| Formula | Space group | Case | Functional | Remark | Highest-frequency Γ mode without LO–TO splitting [cm-1] |
|---|---|---|---|---|---|
| AcF$_{2}$I | P$\bar{3}$m1 | -1.6% axial strain in the [1$\bar{1}$00] direction | rVV10 | without LO-TO splitting | 334 |